DFT results

- amorphous In-Ga-Zn oxide (In:Ga:Zn = 5:1:3), In atom (neighbours O at 2.07, 2.08, 2.12 and 2.15 Å; nearest metal Zn at 3.04 Å; 2.39 Å from the defect) at an O vacancy (charge +2; the missing O was bonded to 2 In and 1 Zn; nearest metals Zn at 2.0 Å, In at 2.4 Å, In at 2.5 Å, In at 3.4 Å and In at 3.5 Å): HSE06 ΔSCF on r²SCAN geometries (remark: not checked against measurements; a learned potential made the glass; without the cell's charged background, about 0.2 eV higher per unit of positive charge) In 3d chemical shift in binding energy, referenced to the average of all In sites in the defect-free film 0.84 eV
- monoclinic HfO2, C(O)-Si(Hf), in its lowest form at each charge: DD-r²SCAN (remark: not checked against measurements) ε(+3/+2) − E_v 3.15 eV, pressure coefficient of the (+3/+2) transition level relative to the valence band maximum -13 meV/GPa, pressure derivative of the (+3/+2) level depth below the conduction-band minimum 21 meV/GPa